Simulation summary

compound; symmetry; system; method; remark; result
TaTi3Si2Ge2; Pmm2; Mo substituting for Ta, 1 in 4; rev-vdW-DF2; -; mean density of states in a window of roughly ±0.4 eV centred on E_F 0.582 states/eV per atom
rhombohedral Hf2Ti5N7; R-3m; -; rev-vdW-DF2; -; mean density of states in a window of roughly ±0.4 eV centred on E_F 0.401 states/eV per atom
tetragonal HfZr3NbN5; I4mm; -; optPBE-vdW; doubtful; mean density of states in a window of roughly ±0.2 eV centred on E_F 0.353 states/eV per atom
Ti3AsSe3; P63/m; (0001) surface, 7.0 Å film; r2SCAN; -; E_vac − E_VBM 4.59 eV
Co2Pd2Ni3; R3m; (11-20) surface, 6.4 Å film; r2SCAN; -; surface energy 1.87 J m⁻²
4Hb-TaSe2; P63/mmc; P substituting for Se (site 1 of 2), 1 in 24; BEEF-vdW; -; mean density of states in a window of roughly ±0.4 eV centred on E_F 0.550 states/eV per atom
monoclinic AlICl6; P2_1; tellurium replacing chlorine (site 6 of 6), substituted fraction x = 1/24; r2SCAN; -; "total spin moment m_s of the cell 1 μ_B; largest atomic spin magnetic moment 0.493 μ_B"
(0 0 1)-oriented pyrite-type SnN2 surface; -; film thickness 12.7 Å; optB86b-vdW; -; EA 4.00 eV
wolframite-type MgWO4; -; -; PBEsol; doubtful; harmonic mean of the directional hole effective masses 2.443 m_e
(0 0 1)-oriented monoclinic RuZnO4 surface; P2/c; film thickness 5.0 Å; LDA; -; mean density of states in a window of roughly ±0.2 eV centred on E_F 0.655 states/eV per atom
(1 0 0)-oriented monoclinic In2Ga2S5Se surface; C2; film thickness 9.3 Å; r2SCAN; doubtful: the cells may differ in a second way, such as a distortion that only some of them made, so their differences needn't come from the stated change; EA 4.45 eV
FrGaSSe; P-1; (110) surface, 10.6 Å film; HSE06; -; theoretical E_gap 3.43 eV